DFT results

Compound, Theory, Valence band step from the substrate to the film [eV], Conduction band step from the substrate to the film [eV]
film of Ge4As2Te7(0001) on MgTi2O5(001), r2SCAN+rVV10 with HSE06 band edges, 1.76, -2.53
film of LuNiSb(110) on hexagonal MoTe2(0001), r2SCAN+rVV10 with HSE06 band edges, 0.899, 0.0343
film of SiC2N4(110) on Ga2AsP(100) [zincblende (110)], r2SCAN+rVV10 with HSE06 band edges, -1.92, 1.88
film of monoclinic Al2O3(100) on CaGa4O7(100), r2SCAN+rVV10 with HSE06 band edges, -0.223, 1.93